DFT results

formula; space group; theory; result
SrLu2O4; Cmcm; PBEsol, Reuss's bound at 300 K; PBEsol-calculated K_Reuss at room temperature 130.6 GPa
AuCl; Ibam; HSE06; calculated direct gap Eg^dir 3.43 eV
BeMnSiO4; I-4; PBE; mean atomic volume 10.9 Å³/atom
LiCa₂OsO₆; No. 14; r2SCAN; mean atomic volume 11.4 Å³/atom
GdMoO₄Cl; No. 12; r2SCAN+rVV10; "mass density 4.77 g/cm^3; cohesive energy Ec 6.02 eV per atom"
CuCdOCl; No. 160; r2SCAN; mean atomic volume 18.7 Å³/atom
Na4CrSeCl3; P4/nmm; r2SCAN; calculated band gap Eg 0.17 eV
PbHf(BO₃)₂; No. 4; r2SCAN; calculated direct gap Eg^dir 4.60 eV